Simulation summary

formula & symmetry & system & functional & remark & result \\
\hline
C2 Ga1 Hf4 P1 & P$\bar{6}$m2, #187 & - & hybrid DFT (HSE06) & - & lowest optical phonon frequency at Γ (imaginary shown as negative) 71.40 cm⁻¹ \\
As2 Ni2 Zr1 & P$\bar{3}$m1, #164 & - & DFT (LDA) & - & DOS within ~0.2 eV of E$_{F}$ 0.631 states/eV per atom \\
Si1 Ti1 Zn2 & P4/mmm, #123 & +1% biaxial strain in the (001) plane & DFT (r2SCAN) & - & ε$_{zz}$ (z normal to the (001) plane) -0.576 % \\
rock-salt TiN & Fm$\bar{3}$m, #225 & -1% biaxial strain in the (111) plane & MEAM (force field) & - & lowest optical phonon frequency at Γ (imaginary shown as negative) 554.6 cm⁻¹ \\
Ag2 Ge1 Te3 & Cmc2$_{1}$, #36 & - & DFT (PBEsol) & - & modulus of rigidity (Hill average) 14.45 GPa; E$_{VRH}$ 39.36 GPa; maximum phonon frequency at Γ (simulation cell) 227.8 cm⁻¹; ν$_{H}$ 0.362; longitudinal wave speed c$_{L}$ in a polycrystal 3.301 km s⁻¹; polycrystalline transverse sound velocity 1.535 km s⁻¹ \\
Ca2 F1 N2 & C2/c, #15 & -1% biaxial strain in the (001) plane & DFT (PBEsol) & - & lowest optical phonon frequency at Γ (imaginary shown as negative) 140.6 cm⁻¹ \\
Lu1 N2 O1 Ta1 & Pmc2$_{1}$, #26 & on the lattice of LaTaN2O & DD-RSH-CAM & - & calculated minimum direct band gap 3.179 eV \\
B2 In1 N6 Sc2 Y1 & Cm, #8 & - & hybrid DFT (HSE06) & doubtful & orientationally averaged effective hole mass (harmonic average) 0.786 m₀ \\
GdAuF6 & R-3 & - & DFT (r2SCAN) & doubtful: it relaxed to a cell whose proportions differ from the given one's by over 8% & elastic stiffness coefficient c$_{33}$ 52.19 GPa; elastic stiffness coefficient c$_{44}$ 26.91 GPa; highest spin magnetic moment among all atomic sites 6.885 μB; ν$_{H}$ 0.203; longitudinal wave speed c$_{L}$ in a polycrystal 2.329 km s⁻¹; polycrystalline transverse sound velocity 1.423 km s⁻¹ \\
F6 Ta1 Tl1 & Fm$\bar{3}$m, #225 & - & DFT (r2SCAN) & - & total (electronic + ionic) dielectric constant 5.6 \\
BeAl2Te4 & I-4 & - & PBEsol+D3(BJ) & doubtful & orientationally averaged effective hole mass (harmonic average) 0.326 m₀ \\
F6 N1 O2 P1 & C2/m, #12 & at 1 GPa & HSE06+D3 & doubtful: two programs disagree under rVV10 & a-axis lattice constant 8.571 Å; distance from nitrogen to the closest atom in its first coordination shell 1.122 Å; longest N bond length in the first coordination shell 1.122 Å; volumetric strain -4.386 % \\